Q: What does rev-vdW-DF2 give for the reaction CH3C(C)CH* → CH3CC* + CH* on Mo(110) (remark: this method missed its lab check)?
A: The E_TS − E_IS, with the adsorbed reactant as initial state is 0.49 eV.